Calculated properties

We ran HSE06 on r2SCAN geometries on an O atom (bonded to 1 In, 1 Ga and 1 Zn; to 1 In, 1 Ga and 2 Zn without the defect; 2.53 Å from the defect) at an O vacancy holding two H (charge 0; as two H on metals; the missing O was bonded to 1 In, 1 Ga and 1 Zn; nearest metals Zn at 2.1 Å, In at 2.1 Å, Zn at 2.7 Å, Ga at 3.0 Å and Ga at 3.1 Å) in amorphous InGaZnO4 (cooled at 3 K/ps) (remark: such values missed their lab check; a learned potential made the glass) and found that its quadrupole coupling C_Q of ¹⁷O is 4.60 MHz.